| Crystal | Space group | System | Method | Remark | Result |
|---|---|---|---|---|---|
| Ca₂Zn₂Bi₃ | P-1 | - | HSE06 | doubtful: the average over energy may be far from the value at the Fermi level itself, and can even change the other way | density of states within about 0.4 eV of the Fermi energy 0.068 states/eV per atom |
| Mg₂Sc₃Ni₃ | P6₃/mcm | neutral Sc on the Mg site (ScMg), 32-atom cell | HSE06 | - | density of states within about 0.4 eV of the Fermi energy 0.635 states/eV per atom |
| Pt₄NiCu₁₁ | Fmmm | neutral Cu vacancy (VCu) (site 4 of 5), 32-atom cell | r2SCAN | - | density of states within about 0.4 eV of the Fermi energy 0.639 states/eV per atom |
| AgCu₂Cl₄ | P-42m | neutral Ag vacancy (VAg), 28-atom cell | r2SCAN | - | density of states within about 0.4 eV of the Fermi energy 0.705 states/eV per atom; spin polarization near EF -63.24 %; total magnetic moment per cell 4.999 μ_B; highest spin magnetic moment among all atomic sites 0.407 μ_B |
| Ca2Pd4AgSb3 | P-4m2 | In substituting for Pd (site 1 of 3), 25% In | vdW-DF | - | density of states within about 0.4 eV of the Fermi energy 0.383 states/eV per atom |
| SrLaPd2As2 | P-3m1 | K substituting for Sr, 1 in 4 | r2SCAN | doubtful | density of states within about 0.4 eV of the Fermi energy 0.325 states/eV per atom |
| ordered WS₀.₅Te₁.₅ | Pm | Sb at the W position (SbW) (site 2 of 4), 25% Sb | r2SCAN+D3(BJ) | - | density of states within about 0.4 eV of the Fermi energy 0.370 states/eV per atom |
| Pd₇Au₂ | P-31m | neutral Au vacancy (VAu), 27-atom cell | vdW-DF3-opt2 | - | density of states within about 0.4 eV of the Fermi energy 1.521 states/eV per atom |
| ScHf2Al9 | P4/mmm | Pb substituting for Al (site 4 of 4), 1 in 36 | HISS | - | density of states within about 0.4 eV of the Fermi energy 0.320 states/eV per atom |
| Sr₃Ir₂Ga₄ | C2/m | - | HSE06 | - | density of states within about 0.4 eV of the Fermi energy 0.492 states/eV per atom |
| LaCo₄B | P6/mmm | Ni at the Co position (NiCo) (6-fold site), 4.17% Ni | PBEsol | - | density of states within about 0.4 eV of the Fermi energy 1.154 states/eV per atom; spin polarization near EF -50.79 %; total magnetic moment per cell 18.1 μ_B; highest spin magnetic moment among all atomic sites 1.644 μ_B |
| Ca₄RhPd₃ | P4/mmm | neutral Rh vacancy (VRh), 32-atom cell | rev-vdW-DF2 | - | density of states within about 0.4 eV of the Fermi energy 0.393 states/eV per atom |